Simulation summary

Crystal  Symmetry  System  Method  Remark  Result
Zr₃InN (100) surface  Pm3̄m  -  RPBE  -  RPBE adsorption energy of N -3.46 eV
TaV₂C (041) surface  Cmcm  -  DFT-r2SCAN  -  electron work function 3.96 eV
Ge₇F₁₆  Cc  -  DFT-HSE06  -  theoretical min. direct gap 5.79 eV; theoretical E_g^SOC 5.79 eV
HgAlI4  P-1  (111) surface  r2SCAN+rVV10  -  specific surface energy 0.19 J/m²
In₂SnO₅  Cmcm  -  DFT-r2SCAN  -  V/N 14.1 A^3/atom
Ba₂Mg₆Sn₃  P6̄2m  -  DFT-r2SCAN  -  V/N 29.8 A^3/atom
AgZn2InS4  I-42m  -  r2SCAN+rVV10  -  shear modulus 22 GPa; Young's modulus of elasticity 61 GPa
Rh₃Pd (101) surface  P4/mmm  -  DFT-r2SCAN  -  electron work function 4.82 eV
cubic RuSe₂  -  -  r2SCAN+rVV10  -  magnetic moment per atom 0.00 μB/atom
SrHf3N4  P63/mmc  partner: Al(111)  DFT-r2SCAN  -  work of adhesion W_ad on Al(111) (r2SCAN) 1.21 J/m²; r2SCAN wetting ratio with Al(111) 0.64; interface energy γ_int with the (111) face of aluminum from r²SCAN 0.83 J/m²
ordered Ga₀.₈₇₅Al₀.₁₂₅As  F4̄3m  -  r2SCAN+rVV10  -  elongation ratio of the Wulff shape 1; flatness of the equilibrium crystal shape 1; Wulff-shape surface energy Σγ_hkl A_hkl/ΣA_hkl 0.89 J/m²; formation energy of a 5 nm nanoparticle -0.296 eV/atom; sphericity (Wulff construction) 0.919
Zn₂Sn₂BiP₃  C2  -  r2SCAN+rVV10  -  theoretical energy gap 0.42 eV
Gd₂Os (001) surface  I4/mmm  -  r2SCAN+rVV10  -  electron work function 3.42 eV
ZrCoSn  P-62m  (11-21) surface  DFT-r2SCAN  -  r²SCAN adsorption energy E_ads of molecularly adsorbed H₂O -0.92 eV
GeAs₂Te₄  R3̄m  arsenic self-interstitial (Asᵢ)  a hydrogen-like model (on r2SCAN+rVV10's band mass)  a hydrogen-like estimate  DD-RSH-CAM donor ionization energy 0.00 eV
CsY2CuS4  Cmcm  -  r2SCAN+rVV10  -  V/N 23.9 A^3/atom